DFT-PBEsol run on amorphous-phase Ta₃₆Si₂₄C₄₀, from a melt-quench simulation (remark: some light atoms bonded to each other; a learned potential made the glass) finished: mass per unit volume = 10.1 g/cm3
rev-vdW-DF2 run on solid Cr2(C11H19N2)4 (C11H19N2 has SMILES CC(C)(C)c1cc(C(C)(C)C)[n-]n1), molecular solid, space group: P2/c, formula units per primitive cell: 4 (remark: the crystal's bond lengths may be wrong, to judge by measurements) finished: crystal density = 1.148 g/cm3, lattice constant along the unique axis = 11.489 Å
DFT-PBEsol run on amorphous-phase Ta₄₈C₁₂N₄₀, from a melt-quench simulation (remark: some light atoms bonded to each other; a learned potential made the glass) finished: mass per unit volume = 12.6 g/cm3
DFT-PBEsol run on cubic nickel disilicide (Fm-3m), Pt randomly substituted for Ni, concentration 36% on the nickel sublattice, 12.1 per 100 sites overall finished: theoretical density = 6.45 g/cm3, ΔV/V0 vs. the defect-free crystal with equal site count (uncertainty ≥ 0.5 percentage points) = 8.0 %
r²SCAN+rVV10 run on Pca2₁ Hf₀.₅Zr₀.₅O₂ with 6.25% Y on cation sites and 3.12% H on anion sites, fully relaxed Hf₁₅Zr₁₅Y₂O₆₂H₂ supercell, one special quasi-random structure finished: calculated density = 8.019 g/cm3, effective polar-mode frequency = 313 cm-1
rev-vdW-DF2 run on solid Os(C14H15)(C5Me5) (C14H15 has SMILES Cc1c2c(c(C)[c-]3cccc13)CCC2), hypothetical molecular crystal built by substitution into the Ru analogue's structure, P-1, 2 f.u. per primitive cell finished: crystal density = 1.774 g/cm3, wavenumber of the softest optical mode at Γ = 23 cm-1
r²SCAN+rVV10 run on t-phase HfO₂ (P42/nmc) with 6.25 cation % Y filled layer by layer into adjacent cation planes stacked along [010] of the polar phase and compensating vacancies at 1.56% of the O positions, Hf₃₀Y₂O₆₃ supercell, cell shape and volume relaxed to zero stress (remark: the tetragonal cell is distorted, and is tetragonal only on average) finished: calculated density = 10.201 g/cm3
r²SCAN+rVV10 run on polar orthorhombic (Pca21) Hf0.5Zr0.5O2 with Tm on 6.25% of the cation sites and compensating vacancies on 1.56% of the O sites, stress-free, one quasi-random Hf15Zr15Tm2O63 cell finished: calculated density = 8.277 g/cm3, effective polar-mode frequency = 304 cm-1
DFT-PBEsol run on amorphous-phase Ti₄₈Al₁₂N₄₀, from a melt-quench simulation (remark: a learned potential made the glass) finished: mass per unit volume = 4.48 g/cm3
DFT-PBEsol run on orthorhombic nickel monosilicide (Pnma), Rh randomly substituted for Ni, concentration 6% on the nickel sublattice, 3.1 per 100 sites overall finished: theoretical density = 6.21 g/cm3, ΔV/V0 vs. the defect-free crystal with equal site count (uncertainty ≥ 0.5 percentage points) = 1.2 %
DFT-PBEsol run on cubic rhodium aluminide (Pm-3m), Mg randomly substituted for Al, concentration 12% on the aluminum sublattice, 6.1 per 100 sites overall finished: theoretical density = 8.11 g/cm3, ΔV/V0 vs. the defect-free crystal with equal site count (uncertainty ≥ 0.5 percentage points) = 1.1 %
r²SCAN+rVV10 run on tetragonal (P42/nmc) HfO2 with Sc on 12.5% of the cation sites and W on 6.25% of the cation sites, stress-free, one quasi-random Hf26Sc4W2O64 cell (remark: the tetragonal cell is distorted, and is tetragonal only on average; the atoms moved further after the cell was relaxed, which leaves some stress) finished: calculated density = 9.756 g/cm3, effective polar-mode frequency = 246 cm-1